First-principles data

[PET-OMat-S (machine-learned potential)] Al2Co5Ni [I4/mmm]: volume = 11.4 Å³/atom
[r2SCAN] PtTiGe [P4/nmm, No. 129], +0.75% equibiaxial strain in (001): volume = 18.6 Å³/atom
[PBEsol] LiNi5 [R32], spins ferromagnetic: volume = 10.4 Å³/atom
[PBEsol] Y2N3 [P-3m1, No. 164]: volume = 13.9 Å³/atom
[PBEsol] InAg6V [P4/mmm, No. 123] (remark: not the ground state): volume = 17.1 Å³/atom
[r2SCAN] AlCo2Ge [Fm-3m, No. 225]: volume = 11.5 Å³/atom
[LDA] stannite-type CdCu2SiTe4, -1.5% equibiaxial strain in (100): volume = 26.8 Å³/atom
[rVV10] C2Cl4N3P [Cmcm, No. 63]: volume = 19.0 Å³/atom